Simulation summary

Compound, Space group, Case, Method, Remark, Isotropic ¹⁷O hyperfine coupling a [MHz], Axial ¹⁷O hyperfine coupling b (A∥ = a + 2b) [MHz], Quadrupole coupling eQVzz/h of ¹⁷O [MHz], Net spin on the atom (in its Voronoi cell) [electrons]
HfO2, Pca21, "F on O's site next to Si on Hf's site, charge 0, spin 1/2, on the O site with 3 Hf at a mean 2.10 Å, about C1 symmetry, nucleus: O with 1 Si at 1.69 Å and 2 Hf at 2.17 to 2.34 Å, 1.69 Å from the atom with the most spin", PBEsol on HSE06 geometries, this charge is never the stable one; the electron may be partly the host's own, -77.9, -10.5, -3.65, 0.071